Computed values

At the rev-vdW-DF2 level, MgCdZn2Te4 (I-4) (remark: doubtful: it includes the strain energy of another functional's geometry) shows an energy of mixing from MgZnTe2 and CdZnTe2 in the I-42d structure of 0.392 meV/atom.